First-principles data

Within HSE06 ΔSCF on r²SCAN+rVV10 geometries, an In atom (in C2H6InO3; bonded to 2 C, and to 2 O of the surface) of the adsorbed product of the step O-InMe2* + O3 → O-InMe(CH2-OOOH)* (earlier: InMe3 binds at O-H and loses Me as CH4) on In₂O₃(111) (bixbyite, hydroxylated, bridging OH: 3.4 nm⁻²) (surface coverage 0.56 nm⁻²) (remark: its lab check passed, but had no case like this; its calibration, in a metal, may not carry over; the product may have lower forms) is found to have a binding energy Eb of the indium 3d5/2 level with respect to the vacuum level of the surface without adsorbates (calibrated to one measured line) of 449.26 eV.